Computed values

BaFe2Co [Cmcm, No. 63] was studied in r2SCAN, where its E_f equals 0.45 eV atom⁻¹.
Within HSE06, CsBa2Sr(CN2)(N3)F4 [Cmme, No. 67] is found to have a calculated direct band gap of 4.00 eV.